First-principles data

When chalcopyrite ZnSiAs2 [I-42d] is calculated with DD-RSH-CAM with spin-orbit coupling, the calculated VBM–CBM gap is 1.70 eV. In experiments on it, the band gap is 1.7 eV (chalcopyrite, 298 K).
We ran G0W0 with spin-orbit coupling on Ca7Cd4Sb4Te5 [P-3m1, No. 164] and found that its calculated VBM–CBM gap is 1.45 eV.